First-principles data

formula; case; functional; remark; ¹⁷O quadrupole coupling constant (C_Q) [MHz]
melt-quenched amorphous InGaZnO4 (quench rate 270 K/ps); "O atom (bonded to 2 In and 1 Ga; 2.20 Å from the defect) at interstitial H (charge +1; as a hydroxyl; nearest metals Ga at 2.6 Å, Zn at 2.7 Å, In at 2.7 Å, In at 3.0 Å and In at 3.0 Å)"; LAK on r2SCAN geometries; "such values missed their lab check; a learned potential made the glass; includes a lasting rearrangement of the glass"; 4.31